Calculated properties

| compound | case | theory | remark | segregation energy from the eighth atomic layer to the sixth atomic layer (negative if favourable) [eV] |
|---|---|---|---|---|
| clean GaAs(001)-c(4×4)α surface | neutral Sb atom on As's site, cell cross-section 1.28 nm² parallel to the surface | r2SCAN+rVV10 | this method missed its lab check | 0.01 |